First-principles data

1. monoclinic Y4SiAsTe2 in P2/m: r2SCAN+rVV10 heat of formation -1.57 eV atom⁻¹
2. tetragonal GaPd2CaGe in P4/nmm: r²SCAN heat of formation -0.75 eV atom⁻¹
3. YCoO3 in Pnma: r2SCAN+U heat of formation -2.59 eV atom⁻¹
4. triclinic CsHPO3F in P-1: r²SCAN heat of formation -2.29 eV atom⁻¹
5. Ti5VMn6 in Immm: r²SCAN heat of formation -0.14 eV atom⁻¹
6. rhombohedral Pu3PrNa4S8 in R-3m: r²SCAN heat of formation -1.97 eV atom⁻¹
7. orthorhombic Ga5Au5Ba2 in Amm2: r²SCAN heat of formation -0.57 eV atom⁻¹
8. F in Cmce: r2SCAN+rVV10 heat of formation -0.09 eV atom⁻¹
9. orthorhombic CrYS3 in Pnma: r²SCAN heat of formation -1.69 eV atom⁻¹
10. tetragonal GaRh9W2 in P4/mmm: r²SCAN heat of formation -0.32 eV atom⁻¹
11. Sc6AlAs2 in P-62m: r²SCAN heat of formation -0.82 eV atom⁻¹
12. orthorhombic Y3Sb2S in Immm: r2SCAN+rVV10 heat of formation -1.67 eV atom⁻¹
13. monoclinic PtCuF6 in Cc: r²SCAN heat of formation -1.65 eV atom⁻¹
14. monoclinic TiMnLaSrO6 in Pc: r2SCAN+U heat of formation -3.21 eV atom⁻¹
15. Y6InAl2 in Immm: r²SCAN heat of formation -0.39 eV atom⁻¹
16. orthorhombic Ga3Cu5La2 in Ibam: r²SCAN heat of formation -0.37 eV atom⁻¹
17. monoclinic NpPdSrS3 in P2_1/m: r²SCAN heat of formation -1.76 eV atom⁻¹
18. tetragonal CaLi2SiS4 in I-42m: r²SCAN heat of formation -1.52 eV atom⁻¹
19. orthorhombic MoW3Na2K2O12 in Amm2: r2SCAN+U heat of formation -2.21 eV atom⁻¹
20. cubic Sr3AsCl3 in Pm-3m: r2SCAN+rVV10 heat of formation -2.39 eV atom⁻¹
21. Fe4Ir2GaGe in P-4m2: r²SCAN heat of formation -0.21 eV atom⁻¹
22. monoclinic CrSO4·3H2O in Cc: r2SCAN+U heat of formation -1.36 eV atom⁻¹
23. monoclinic Mo2ZnBa3O9 in C2: r2SCAN+U heat of formation -2.58 eV atom⁻¹
24. rhombohedral Ag2CoRb3H9 in R-3m: r²SCAN heat of formation -0.10 eV atom⁻¹
25. tetragonal CdCu2Ca5 in I4/mcm: r²SCAN heat of formation -0.17 eV atom⁻¹
26. tetragonal Ir5NbMg2B2 in P4/mbm: r²SCAN heat of formation -0.54 eV atom⁻¹
27. monoclinic C10H14 in P2_1/c: r2SCAN+rVV10 heat of formation -0.10 eV atom⁻¹
28. monoclinic C4H4N8 in P2_1/c: r2SCAN+rVV10 heat of formation 0.36 eV atom⁻¹
29. Sr2MgZn4Ge3 in P-4m2: r²SCAN heat of formation -0.41 eV atom⁻¹
30. rhombohedral Tb(HCO2)3 in R3m: r²SCAN heat of formation -1.55 eV atom⁻¹
31. monoclinic CrCsBr3 in C2/c: r2SCAN+U+rVV10 heat of formation -1.46 eV atom⁻¹
32. TmPt2 in Fd-3m: r²SCAN heat of formation -1.21 eV atom⁻¹